DFT results

nickel indium antimonide (Ni2InSb) [Pmma, #51]
functional: r²SCAN
resistivity at 300 K: 9.4 μΩ cm

La4Ac intermetallic [R-3m, #166]
functional: GGA-PBEsol
resistivity at 300 K: 91.5 μΩ cm

TiMoS2 [P-6m2]
functional: r²SCAN
resistivity at 300 K: 37.9 μΩ cm

yttrium scandium zirconium nitride (YSc2ZrN4) [R3m, #160]
functional: GGA-PBEsol
resistivity at 300 K: 19.0 μΩ cm

LaMg3 [Fm-3m]
functional: r²SCAN
resistivity at 300 K: 20.2 μΩ cm

half-Heusler LiAuSb
functional: r²SCAN
resistivity at 300 K: 12.5 μΩ cm

LaRuIrBe2 intermetallic [I-4m2, #119]
functional: GGA-PBEsol
resistivity at 300 K: 58.4 μΩ cm

yttrium scandium gold silicide (YScAu2Si2) [P-6m2, #187]
functional: GGA-PBEsol
resistivity at 300 K: 42.5 μΩ cm